* zinc-blende gallium antimonide, point defect Cu_i, dopant-favourable growth limit, μ_Cu − μ_Cu(elemental) = -0.02 eV: r2SCAN+rVV10 with HSE06 band edges (remark: an unsure finite-size correction; a lower state may be missing; the guest may have taken a host atom's site; not checked against measurements) energy of formation for net charge -1 with the electron chemical potential at the VBM 2.31 eV
* zinc-blende indium(III) phosphide [F-43m, no. 216], point defect Cl_i, dopant-favourable growth limit, μ_Cl − μ_Cl(elemental) = -1.71 eV: r2SCAN+rVV10 with HSE06 band edges (remark: a lower state may be missing; not checked against measurements) energy of formation for net charge +1 with the electron chemical potential at the VBM 2.00 eV, energy of formation for net charge -1 with the electron chemical potential at the VBM 4.03 eV, formation energy with the Fermi level at midgap 2.70 eV
* WO3 [P21/c], S on O's site, on the 4e site with 2 W neighbours at a mean 1.97 Å, in the growth that favours it most, with chemical potentials relative to the elements of 0 eV for S and -2.18 eV for O: r2SCAN with HSE06 band edges (remark: a lower state may be missing; not converged with the cell's size; not checked against measurements) energy of formation for net charge +3 with the electron chemical potential at the VBM -4.60 eV, energy of formation for net charge +2 with the electron chemical potential at the VBM -2.81 eV
* ordered InAs0.25P0.75 [P-43m, no. 215], point defect C_i, ordered alloy, under the most favorable growth conditions for the defect, Δμ_C = 0 eV relative to the elemental phase: r2SCAN+rVV10 with HSE06 band edges (remark: a lower state may be missing; not checked against measurements) energy of formation for net charge +2 with the electron chemical potential at the VBM 3.62 eV, energy of formation for net charge +1 with the electron chemical potential at the VBM 3.77 eV, energy of formation for net charge 0 with the electron chemical potential at the VBM 4.31 eV, energy of formation for net charge -1 with the electron chemical potential at the VBM 5.68 eV, formation energy with the Fermi level at midgap 4.31 eV
* m-hafnium dioxide, point defect Mo_Hf, under the most favourable growth conditions for the dopant, Δμ_Mo = 0 eV and Δμ_Hf = -5.07 eV relative to the elemental phases: r2SCAN with HSE06 band edges (remark: not checked against measurements) energy of formation for net charge -4 with the electron chemical potential at the VBM 21.18 eV, formation energy with the Fermi level at midgap 0.74 eV
* MgO [Fm-3m], interstitial Zn, in the growth that favours it most, with chemical potentials relative to the elements of 0 eV for Zn: r2SCAN with HSE06 band edges (remark: a lower state may be missing; not checked against measurements) energy of formation for net charge +2 with the electron chemical potential at the VBM 0.57 eV, energy of formation for net charge +1 with the electron chemical potential at the VBM 5.55 eV, energy of formation for net charge 0 with the electron chemical potential at the VBM 10.90 eV, formation energy with the Fermi level at midgap 7.11 eV
* C40 molybdenum disilicide, point defect Br_Si, under the most favourable growth conditions for the dopant, Δμ_Br = -1.08 eV and Δμ_Si = -0.49 eV relative to the elemental phases: r2SCAN with HSE06 band edges (remark: an unsure finite-size correction; a lower state may be missing; not checked against measurements) energy of formation for net charge +1 with the electron chemical potential at the VBM 6.26 eV, formation energy with the Fermi level at midgap 6.52 eV
* Dy2O3 (dysprosium(III) oxide) [Ia-3, no. 206], point defect As_O, atoms exchanged with reservoirs of the pure elements: HSE (remark: an unsure finite-size correction; the guest's 4f shell is frozen; not checked against measurements) energy of formation for net charge +5 with the electron chemical potential at the VBM -3.45 eV
* ordered Sc0.125Al0.875N [Cm, no. 8], point defect Mg_i, ordered alloy, under the most favorable growth conditions for the defect, Δμ_Mg = 0 eV relative to the elemental phase: r2SCAN with HSE06 band edges (remark: a lower state may be missing; not checked against measurements) energy of formation for net charge +2 with the electron chemical potential at the VBM -2.59 eV, formation energy with the Fermi level at midgap 2.75 eV
* ZB indium(III) arsenide, point defect Pd_i, dopant-favourable growth limit, μ_Pd − μ_Pd(elemental) = -0.66 eV: r2SCAN+rVV10 with HSE06 band edges (remark: a lower state may be missing; not checked against measurements) energy of formation for net charge 0 with the electron chemical potential at the VBM 1.49 eV, formation energy with the Fermi level at midgap 1.49 eV
* h-boron nitride, point defect C_i, dopant-favourable growth limit, μ_C − μ_C(elemental) = 0 eV: r2SCAN+rVV10 with HSE06 band edges (remark: a lower state may be missing; not checked against measurements) energy of formation for net charge +1 with the electron chemical potential at the VBM 5.42 eV, energy of formation for net charge 0 with the electron chemical potential at the VBM 7.24 eV, energy of formation for net charge -1 with the electron chemical potential at the VBM 9.43 eV, energy of formation for net charge -2 with the electron chemical potential at the VBM 13.35 eV, formation energy with the Fermi level at midgap 6.67 eV
* diamond cubic silicon, point defect C_Si, under the most favourable growth conditions for the dopant, Δμ_C = -0.59 eV and Δμ_Si = 0 eV relative to the elemental phases: r2SCAN with HSE06 band edges (remark: the defect may not keep this charge in a larger cell; not checked against measurements) energy of formation for net charge -1 with the electron chemical potential at the VBM 3.69 eV
* indium(III) antimonide-I, point defect C_i, dopant-favourable growth limit, μ_C − μ_C(elemental) = 0 eV: r2SCAN+rVV10 with HSE06 band edges (remark: an unsure finite-size correction; a lower state may be missing; not checked against measurements) energy of formation for net charge +2 with the electron chemical potential at the VBM 4.85 eV, energy of formation for net charge +1 with the electron chemical potential at the VBM 4.49 eV, formation energy with the Fermi level at midgap 4.67 eV
* bixbyite indium sesquioxide [Ia-3, no. 206], point defect Cu_i, dopant-favourable growth limit, μ_Cu − μ_Cu(elemental) = 0 eV: r2SCAN with HSE06 band edges (remark: a lower state may be missing; not checked against measurements) energy of formation for net charge +2 with the electron chemical potential at the VBM -1.59 eV, energy of formation for net charge +1 with the electron chemical potential at the VBM -0.16 eV, formation energy with the Fermi level at midgap 1.02 eV
* 3C-SiC [F-43m], Sn on C's site, in the growth that favours it most, with chemical potentials relative to the elements of 0 eV for Sn and -0.59 eV for C: r2SCAN with HSE06 band edges (remark: not converged with the cell's size; not checked against measurements) energy of formation for net charge +2 with the electron chemical potential at the VBM 6.05 eV, energy of formation for net charge +1 with the electron chemical potential at the VBM 6.73 eV, energy of formation for net charge 0 with the electron chemical potential at the VBM 7.84 eV, formation energy with the Fermi level at midgap 7.84 eV
* zinc-blende gallium(III) arsenide [F-43m, no. 216], point defect Rh_Ga, under the most favourable growth conditions for the dopant, Δμ_Rh = -0.93 eV and Δμ_Ga = -0.52 eV relative to the elemental phases: r2SCAN with HSE06 band edges (remark: not checked against measurements) energy of formation for net charge +2 with the electron chemical potential at the VBM 1.86 eV, energy of formation for net charge +1 with the electron chemical potential at the VBM 1.86 eV, energy of formation for net charge 0 with the electron chemical potential at the VBM 2.32 eV, energy of formation for net charge -1 with the electron chemical potential at the VBM 3.20 eV, energy of formation for net charge -2 with the electron chemical potential at the VBM 4.54 eV, formation energy with the Fermi level at midgap 2.32 eV